r2SCAN with a full core hole predicts that an O atom (neighbours Ga at 1.93 Å (which has 5 O), In at 2.16 Å (6 O), In at 2.20 Å (6 O)) in amorphous InGaZnO4 (defect-free, quenched sample 4, 1 eV broadening, energy scale calibrated to ZnO's measured peak) (remark: such values missed their lab check; a learned potential made the glass) has an onset of the O K-edge absorption (where the cross-section reaches 0.25 Mb) of 531.56 eV, a centroid of the O K-edge absorption (over 528 to 548 eV) of 538.43 eV, a peak energy of the O K-edge absorption (1st of 3 peaks) of 533.0 eV, a peak energy of the O K-edge absorption (2nd of 3 peaks) of 537.0 eV and a peak energy of the O K-edge absorption (3rd of 3 peaks) of 539.4 eV.

r2SCAN with a full core hole gives an O atom (neighbours Ga at 1.83 Å (which has 4 O), Ga at 1.88 Å (4 O), Ga at 2.01 Å (5 O)) in glassy Ga₂O₃ (pristine, quenched model 4, 1 eV broadening, energies calibrated against the measured ZnO peak) (remark: such values missed their lab check; a learned potential made the glass) an onset of the O K-edge absorption (where the cross-section reaches 0.25 Mb) of 532.81 eV, a centroid of the O K-edge absorption (over 528 to 548 eV) of 538.65 eV, a peak energy of the O K-edge absorption (1st of 3 peaks) of 534.4 eV, a peak energy of the O K-edge absorption (2nd of 3 peaks) of 538.6 eV and a peak energy of the O K-edge absorption (3rd of 3 peaks) of 541.4 eV.

r2SCAN with a full core hole predicts that an O atom (neighbours Ga at 1.88 Å (which has 4 O), In at 2.14 Å (6 O), In at 2.22 Å (5 O), In at 2.24 Å (6 O)) in amorphous multicomponent oxide with In, Ga and Zn cations in a mole ratio of 10:1:1 (pristine, quenched model 1, 1 eV broadening, energies calibrated against the measured ZnO peak) (remark: such values missed their lab check; a learned potential made the glass) has an onset of the O K-edge absorption (where the cross-section reaches 0.25 Mb) of 532.31 eV, a centroid of the O K-edge absorption (over 528 to 548 eV) of 538.51 eV, a peak energy of the O K-edge absorption (1st of 2 peaks) of 534.3 eV and a peak energy of the O K-edge absorption (2nd of 2 peaks) of 538.4 eV.

r2SCAN with a full core hole predicts that an O atom (neighbours Ga at 1.85 Å (which has 4 O), Ga at 1.87 Å (4 O), Zn at 2.14 Å (3 O), Zn at 2.31 Å (4 O); 2.53 Å from the defect) at an O vacancy (charge 0; the missing O was bonded to 1 Ga and 3 Zn; nearest metals Zn at 1.4 Å, Ga at 1.6 Å, Zn at 2.0 Å, Zn at 2.0 Å and Ga at 3.1 Å) in amorphous multicomponent oxide with In, Ga and Zn cations in a mole ratio of 1:3:2 (spectrum broadened by 1 eV, photon energies calibrated using the experimental ZnO peak) (remark: such values missed their lab check; a learned potential made the glass) has an onset of the O K-edge absorption (where the cross-section reaches 0.25 Mb) of 532.86 eV, a centroid of the O K-edge absorption (over 528 to 548 eV) of 538.46 eV, a peak energy of the O K-edge absorption (1st of 2 peaks) of 535.3 eV and a peak energy of the O K-edge absorption (2nd of 2 peaks) of 546.9 eV.